With HSE06, we obtain for CoNiCu2 (P3m1) a DOS within ~0.4 eV of EF of 0.290 states/eV per atom, a degree of spin polarisation around EF of -19.74 % and a maximum atom-resolved spin moment of 1.868 μB. Calculations on neutral Co on the Y site (Co_{Y}) (next to 8 Ni) in Y3CoNi2 (P4/mmm) (24-atom host supercell) with r2SCAN yield a DOS within ~0.4 eV of EF of 0.610 states/eV per atom. With WC, we obtain for V4Ga2BC (Pm) a DOS within ~0.4 eV of EF of 0.511 states/eV per atom. Calculations on Bi substituting for Sn in SnTe2 (I4/mmm) (1 in 10) with r²SCAN+rVV10 yield a DOS within ~0.4 eV of EF of 0.513 states/eV per atom. Calculations on a Li atom occupying a Cu lattice site (Li_{Cu}) (site 1 of 4) in ζ-Cu10Sn3 (P6_3/m) (1-in-20 replacement) with r2SCAN yield a DOS within ~0.4 eV of EF of 0.210 states/eV per atom. Calculations on Li substituting for Pt in Pt2B (P63/mmc) (1 in 16) with r2SCAN yield a DOS within ~0.4 eV of EF of 0.414 states/eV per atom. With r2SCAN, we obtain for BaSrZrTaO6 (F-43m) a DOS within ~0.4 eV of EF of 0.193 states/eV per atom, a GH of 90.82 GPa, an isotropic Young's modulus in the Voigt–Reuss–Hill (VRH) scheme of 233.0 GPa, a Poisson's ratio νH in the Hill approximation of 0.283, a longitudinal sound speed in the polycrystalline material of 6.528 km/s and a transverse elastic wave velocity in the polycrystal of 3.591 km/s. Calculations on neutral Ge on the Si site (Ge_{Si}) (next to 5 Si and 5 W) in W3GeSi5 (Fmm2) (27-atom host supercell) with PBEsol yield a DOS within ~0.4 eV of EF of 0.154 states/eV per atom.